Computed values

1. α-cristobalite SiO2(101) surface with a coverage of 4.9 F/nm², etch step (*O)SiF3 + HF(g) + HF(g) → *OH + HF(g) + SiF4(g) (HF breaking the last Si-O back bond, with a second HF as the proton's relay; once the site has reacted with 2 HF), 1.63 nm² cell: r²SCAN+rVV10 (remark: not checked against measurements; a lower adsorbed state, with the proton already passed, may exist) co-adsorption energy of the two reactant molecules (negative if bound) -1.08 eV